Calculated properties

| compound | space group | theory | result |
|---|---|---|---|
| Ca2ZnGe3 | P63/mmc | r2SCAN | L* value 77; CIELAB red-green coordinate a* -3; b* coordinate in CIELAB colour space 1; C* value in CIELAB color space 3 |
| YAgP₂Se₆ | P-31c | r2SCAN+rVV10 | effective mass of electrons in the (001) plane 0.93 m0; c-axis electron effective mass 8.0 m0 |
| laitakarite (Bi₄Se₂S) | - | r2SCAN+rVV10 | electronic density of states at the Fermi level N(EF) 0.076 per eV per atom |
| C₁₇H₁₃NO₃ | P-1 | HSE06 | computed direct band gap 2.51 eV; computed electronic band gap Eg with SOC included 2.48 eV |
| La₄GeSb₂Te | P2/m | HSE06 | computed VBM–CBM gap 0.0 eV |
| Cs₃Pr₂PmSe₆ (cesium praseodymium promethium selenide) | C2/m | r2SCAN+rVV10 shifted to the HSE06 gap | zero-frequency electronic refractive index 2.29; ion-clamped dielectric constant 5.22; n(589 nm) 2.45; optical birefringence (λ → ∞) 0.093; birefringence at 589 nm 0.133; Abbe number Vd 9.3 |
| Ra₂AlAmO₅ (radium aluminum americium oxide) | P2₁ | r2SCAN | number of 3p electrons per aluminum atom in filled states 0.7; centre of gravity of the occupied Al 3p states with respect to the top of the valence band -4.93 eV; number of 6d electrons per americium atom in filled states 1.3; centre of gravity of the occupied Am 6d states with respect to the top of the valence band -4.53 eV; number of 5f electrons per americium atom in filled states 6.3; centre of gravity of the occupied Am 5f states with respect to the top of the valence band -0.73 eV |
| Ca₂Ni₃PtAs₄ (calcium nickel platinum arsenide) | P-4m2 | r2SCAN | interband imaginary permittivity ε″ at 3 eV 8.5; interband imaginary permittivity ε″ at 5 eV 7.3 |
| Hg2CdSe3 | Cc | r2SCAN+rVV10 | second-order elastic constant C46 -6.3 GPa |
| W-Rh-Pt compound W₂Rh₂Pt | C2/c | r2SCAN | electric field gradient Vzz at W -5.31 ×10²¹ V/m²; electric field gradient asymmetry η at the tungsten nucleus 0.97; electric field gradient Vzz at Rh 2.07 ×10²¹ V/m²; electric field gradient asymmetry η at the rhodium nucleus 0.86 |
| BaCaLa₂Te₄ (barium calcium lanthanum telluride) | P2/m | r2SCAN+rVV10 | second-order elastic constant C44 40.3 GPa; second-order elastic constant C55 40.5 GPa; second-order elastic constant C66 27.5 GPa; second-order elastic constant C15 -19.0 GPa; second-order elastic constant C25 19.2 GPa; second-order elastic constant C35 0.6 GPa |
| Mg-In compound Mg₈In₃ | C2/m | r2SCAN | second-order elastic constant C46 -0.5 GPa |
| Ca3PdAg2 | P4/mmm | r2SCAN | compression modulus 46 GPa |
| SrAu₂(SO₄)₄ | Fddd | r2SCAN + SOC | spin splitting ΔEVB 0.00 meV; VB spin-splitting coefficient α 0.00 eV Å; spin splitting of the conduction band 0.00 meV; spin-splitting parameter α of the conduction band 0.00 eV Å |
| LiUAsN | P4/nmm | r2SCAN | volume per atom 16 Å3/atom |
| BiCr₃(BO₃)₄ | R32 | r2SCAN+U | me* 3.40 m0 |